Computed values

| Crystal | Symmetry | System | Theory | Remark | Result |
|---|---|---|---|---|---|
| La7Bi2SbN2 | I4/mmm | neutral La vacancy (site 1 of 3), 24-atom cell | r2SCAN+D4 | - | density of states N(E) averaged over approximately EF ± 0.4 eV 0.723 states/eV per atom |
| intermetallic Mo3Cr13 | #38 | vanadium at the Cr position (site 3 of 7), 1 out of 26 | PBEsol | - | density of states N(E) averaged over approximately EF ± 0.4 eV 0.806 states/eV per atom |
| SrPd2Bi | R-3m | Mg substituting for Bi, 1 in 8 | WC | doubtful | density of states N(E) averaged over approximately EF ± 0.4 eV 0.456 states/eV per atom |
| intermetallic RhZn7 | #225 | neutral interstitial C, 32-site supercell | HSE06 | - | density of states N(E) averaged over approximately EF ± 0.4 eV 0.228 states/eV per atom |
| intermetallic MgAu2Sn | #123 | - | LDA | - | density of states N(E) averaged over approximately EF ± 0.4 eV 0.319 states/eV per atom |
| intermetallic TiPtNi3Al5 | #1 | - | r2SCAN+rVV10 | - | density of states N(E) averaged over approximately EF ± 0.4 eV 0.448 states/eV per atom |
| LaSnSe (lanthanum tin selenide) | #129 | - | HSE06 | - | density of states N(E) averaged over approximately EF ± 0.4 eV 0.353 states/eV per atom |
| intermetallic SrMg5 | #191 | - | r2SCAN+SOC | - | density of states N(E) averaged over approximately EF ± 0.4 eV 0.549 states/eV per atom |
| intermetallic Ti2Pd3Ag | #99 | Pt at the Ag position, 1 out of 4 | PBEsol | - | density of states N(E) averaged over approximately EF ± 0.4 eV 0.560 states/eV per atom |
| LaPd3In2 | P63/mmc | - | r2SCAN | - | density of states N(E) averaged over approximately EF ± 0.4 eV 0.494 states/eV per atom |
| B2 InPd | - | - | BEEF-vdW | - | density of states N(E) averaged over approximately EF ± 0.4 eV 0.391 states/eV per atom |
| intermetallic MgCu4In | #216 | Zn at the In position, 1 out of 4 | HSE06 | - | density of states N(E) averaged over approximately EF ± 0.4 eV 0.332 states/eV per atom |
| Ru2CaBGe2 | #123 | neutral B monovacancy, 24-site supercell | BEEF-vdW | - | density of states N(E) averaged over approximately EF ± 0.4 eV 0.348 states/eV per atom |
| GeSi7C7Sn | #8 | - | LAK | - | density of states N(E) averaged over approximately EF ± 0.4 eV 0.072 states/eV per atom |
| ZrMoN2 (zirconium molybdenum nitride) | #148 | - | HSE06 | - | density of states N(E) averaged over approximately EF ± 0.4 eV 0.227 states/eV per atom |
| ordered HfS0.6SeTe0.4 | #156 | Br at the Se position (site 2 of 5), 1 out of 15 | TM | - | density of states N(E) averaged over approximately EF ± 0.4 eV 0.239 states/eV per atom |
| SrAl3Si (strontium aluminum silicide) | #107 | - | HSE06 | - | density of states N(E) averaged over approximately EF ± 0.4 eV 0.308 states/eV per atom |
| PdAgF4 (palladium silver fluoride) | #15 | Cl at the F position (2-fold site), 1 out of 16 | PBEsol | doubtful: it relaxed to a cell whose proportions differ from the given one's by over 8% | density of states N(E) averaged over approximately EF ± 0.4 eV 0.410 states/eV per atom |
| TiMo3S4Se4 | P3m1 | Cl substituting for S (site 1 of 4), 1 in 16 | r2SCAN+D3(BJ)-ATM | - | density of states N(E) averaged over approximately EF ± 0.4 eV 0.242 states/eV per atom |
| TiMo3Se8 (titanium molybdenum selenide) | #187 | neutral Ti self-interstitial, 36-site supercell | MGGAC | doubtful: the cells may differ in a second way, such as a distortion that only some of them made, so their differences needn't come from the stated change | density of states N(E) averaged over approximately EF ± 0.4 eV 0.372 states/eV per atom |
| intermetallic Y4IrIn | #216 | Co at the Ir position, 1 out of 4 | PBEsol | - | density of states N(E) averaged over approximately EF ± 0.4 eV 0.852 states/eV per atom |
| Ca2Ag | P-62m | - | HSE06 | - | density of states N(E) averaged over approximately EF ± 0.4 eV 0.499 states/eV per atom |
| Ti4Co7Ge6 (titanium cobalt germanide) | #229 | Bi at the Ge position, 1 out of 12 | HSE06 | - | density of states N(E) averaged over approximately EF ± 0.4 eV 0.496 states/eV per atom |
| Y2CrAgC (yttrium chromium silver carbide) | #123 | - | PBEsol | - | density of states N(E) averaged over approximately EF ± 0.4 eV 0.581 states/eV per atom; spin polarization around the Fermi energy -16.00 %; highest spin moment of any atom 1.955 μ_B |
| NbS | P-3m1 | V substituting for Nb, 1 in 18 | GFN1-xTB (tight binding) | - | density of states N(E) averaged over approximately EF ± 0.4 eV 1.747 states/eV per atom |
| Zr4Ti3N7 (zirconium titanium nitride) | #2 | Mo at the Ti position (site 2 of 2), 1 out of 6 | PBEsol | - | density of states N(E) averaged over approximately EF ± 0.4 eV 0.368 states/eV per atom |
| MnRu2As (manganese ruthenium arsenide) | #123 | neutral interstitial H, 32-site supercell | PBEsol | - | density of states N(E) averaged over approximately EF ± 0.4 eV 0.630 states/eV per atom; spin polarization around the Fermi energy 42.72 %; total magnetization of the cell 30.17 μ_B |
| intermetallic Zr2Zn3Al3 | #47 | Hf at the Zr position, 1 out of 8 | r2SCAN+SOC | - | density of states N(E) averaged over approximately EF ± 0.4 eV 0.273 states/eV per atom |
| SrPtGa2Si (strontium platinum gallium silicide) | #42 | - | HSE06 | - | density of states N(E) averaged over approximately EF ± 0.4 eV 0.322 states/eV per atom |
| ordered Ba0.5Sr0.5MgCoGa2 | #123 | - | HSE06 | - | density of states N(E) averaged over approximately EF ± 0.4 eV 0.485 states/eV per atom |
| MgTiIrRh | F-43m | neutral Rh-on-Mg antisite, 32-atom cell | SCAN+rVV10 | - | density of states N(E) averaged over approximately EF ± 0.4 eV 0.389 states/eV per atom |
| ordered Mg3In0.5Al0.5 | #123 | Mn at the Mg position (next to 4 In and 8 Mg), 1 out of 24 | BLYP | - | density of states N(E) averaged over approximately EF ± 0.4 eV 0.441 states/eV per atom; spin polarization around the Fermi energy -6.48 %; highest spin moment of any atom 3.487 μ_B |